First-principles data

RhNiMg$_{4}$ [No. 97]; DFT-r2SCAN; g(E$_{F}$) 0.38 per eV per atom
C$_{11}$H$_{16}$N$_{3}$O$_{8}$P [No. 2]; r²SCAN+rVV10; calculated band gap 2.21 eV
AlNiNaF$_{6}$ [No. 102]; r²SCAN+U; cell volume per atom 11.1 A^3/atom
Al$_{3}$Au$_{2}$AgY$_{2}$Ca [No. 38]; DFT-r2SCAN; R at λ = 450 nm 50 %; R at λ = 550 nm 56 %; R at λ = 633 nm 55 %; R at λ = 650 nm 58 %
V$_{2}$PtCaO$_{8}$ [No. 164]; DFT-r2SCAN; conduction-band effective mass 2.70 m_0
HoNaS$_{2}$ [No. 166]; r²SCAN shifted to the HSE06 gap; RI at 589 nm (polarization ⊥ c) 2.35; refractive index along the c axis at 589 nm 2.21
W$_{2}$Nb$_{5}$ [No. 139]; DFT-r2SCAN; electric field gradient V$_{zz}$ at W -5.56 ×10²¹ V/m²; W quadrupolar asymmetry parameter η$_{Q}$ 0.00
TcK$_{2}$O$_{4}$ [No. 12]; DFT-r2SCAN; E_above_hull 0.0 meV per atom; crystal binding energy relative to isolated atoms 4.61 eV atom⁻¹; volumetric mass density 3.17 g/cm3